First-principles data

- Y6IrO12 (yttrium iridium oxide) (No. 148), V_O⁰ center (next to 4 Y), 38-atom cell: GGA-PBEsol total spin moment ms of the cell 4 μ_B, highest spin moment of any atom 1.001 μ_B
- NbW2Mo intermetallic (No. 225), (110)-oriented surface, 4.5 Å film: r²SCAN+SOC near-Fermi-level density of states (DOS, window half-width ≈ 0.2 eV) 0.953 states/eV per atom
- Sr4RhAg intermetallic (No. 15), (010)-oriented surface, 14.4 Å film: N12 near-Fermi-level density of states (DOS, window half-width ≈ 0.2 eV) 0.679 states/eV per atom
- MgGa intermetallic (No. 63): TM (remark: doubtful: it includes the strain energy of another functional's geometry) formation energy per atom -0.14 eV atom⁻¹; vs measured: MgGa (I41/a): formation enthalpy -21.07 kJ/mol (derived from measured fusion and liquid mixing enthalpies, fusion and mixing calorimetry)
- americium monophosphide(110) slab (No. 225), 6.0 Å film: HSE (remark: doubtful: it includes the strain energy of another functional's geometry) γ_surf 1.00 J/m2
- K2Pd3Te4 (potassium palladium telluride) (No. 69), (001)-oriented surface, 20.2 Å film: MACE-MPA-0 (machine-learned potential) γ_surf 0.05 J/m2
- pentavanadium octasulfide (No. 12), La_V center (site 3 of 3), 1 in 10: PBEsol+DMFT maximum PM-phase persistent d-shell moment 2.123 μ_B, highest instantaneous on-site magnetic moment of the d electrons 2.511 μ_B
- CePd2Al3 intermetallic (No. 191), Si_Al center, 5.56% Si: GGA-PBEsol (remark: doubtful) total spin moment ms of the cell 2.06 μ_B
- ordered TiIn0.5Ga0.5 (No. 123), Hf_Ti center, 1 in 16: r²SCAN substitutional energy 0.14 eV
- potassium manganese trichloride(100) slab (No. 127), 6.9 Å film: PBEsol+DMFT (remark: not the ground state) maximum PM-phase persistent d-shell moment 4.865 μ_B, highest instantaneous on-site magnetic moment of the d electrons 4.878 μ_B
- B3N2P(100) slab (No. 119), 6.9 Å film: rev-vdW-DF2 valence band maximum below the vacuum level 4.76 eV
- Hf3Ta2Ge3 (hafnium tantalum germanide) (No. 193), Ne_i⁰ center, 32-atom cell: LDA near-Fermi-level density of states (DOS, window half-width ≈ 0.4 eV) 0.524 states/eV per atom
- Y4Rh2Au intermetallic, slab cut parallel to the (10-11) plane, about 12 Å thick (on the ordered crystal's own axes), with Er for the outermost Y: GGA-PBEsol average nearest-neighbor distance ⟨dNN⟩ 2.816 Å, height difference Δz between the highest and lowest atoms 11.41 Å, nearest-neighbor distance between a substituted site and the rest of the film 2.777 Å
- Rh2NiIn3 intermetallic (No. 164), (10-10)-oriented surface, 11.6 Å film: HSE calculated energy band gap 0.00 eV
- NiMnSe3S (No. 8): HSE (remark: doubtful) magnetization M 0.42 μB/atom
- cadmium tin diphosphide (No. 115): r²SCAN cell length a 4.114 Å, c 6.015 Å, ρ 4.779 g/cm3, average nearest-neighbor distance ⟨dNN⟩ 2.544 Å, mean P–neighbor distance (4 nearest neighbors) 2.548 Å; vs measured: CdSnP2 (chalcopyrite, I-42d): density 4.853 g/cm³ (X-ray)
- In8N3As5 (I-4m2), neutral As vacancy (site 1 of 2), 32-atom cell, from the pure elements: PET-OMat-S (machine-learned potential) defect formation energy 1.12 eV
- cupric sulfate, V_Cu⁰ center in a sheet, 24-atom cell, from the pure elements: HSE (remark: doubtful: it includes the strain energy of another functional's geometry) defect formation energy 3.90 eV
- La4In2O (I4/mmm), (100) surface, 7.3 Å film: MACE-MPA-0 (machine-learned potential) γ_surf 0.69 J/m2
- Co2Pt (C2/m), (100) surface, 11.6 Å film: r²SCAN magnetization M 1.49 μB/atom
- Cd8S2O3SeTe2 (No. 25): r²SCAN ρ 5.861 g/cm3, average nearest-neighbor distance ⟨dNN⟩ 2.398 Å, cell length a 4.168 Å, b-axis length 8.382 Å, c 10.91 Å, mean S–neighbor distance (4 nearest neighbors) 2.542 Å
- ScOsGe (P-62m), (10-10) surface, 12.0 Å film: GGA-PBEsol γ_surf 2.32 J/m2
- La4Ge2As (No. 122), Si_Ge center, 1 in 8: r²SCAN cell length a 9.339 Å, c 9.317 Å, average nearest-neighbor distance at the 8-coordinate dopant site 3.224 Å, atomic volume change ΔΩ/Ω0 -0.164 %
- BaSrSnO4 (Cmc21): GGA-PBEsol reciprocal of the direction-averaged inverse hole effective mass 2.024 m0, alloy formation enthalpy from the Cmce parent compounds Sr2SnO4 and Ba2SnO4 14.17 meV atom⁻¹